First-principles data

Calculations on RuCo₂Ni₂RhAl₆ in #25 with r²SCAN yield a mean distance from Rh to its 14 nearest neighbours of 2.712 Å.